Calculated properties

* CaZnOS (calcium zinc oxysulfide) [Cmc2_1, orthorhombic]: DFT (r2SCAN) quadrupole coupling size (Zn) 17.1 MHz, highest NQR line (Zn) 4.93 MHz, field gradient Vzz (O) 5.35 ×10²¹ V/m², field gradient's asymmetry (O) 0.80, quadrupole coupling size (O) 3.31 MHz, highest NQR line (O) 0.906 MHz